Calculated properties

At the rev-vdW-DF2 level, the Si_Ir antisite 0.6 Å below the Si-terminated IrSi(011) surface (indexed with b < a < c, Si off-site after relaxation) (remark: metastable, as the impurity lies lower away from the site) shows a height of Si above the clean surface's top atoms of 0.70 Å, a displacement of Si from the lattice site of 2.31 Å, a distance from Si to the nearest Ir of 2.41 Å, a distance from Si to the nearest Si of 2.44 Å, a Bader charge of Si of 0.59 e and a largest displacement of a host atom of 0.48 Å.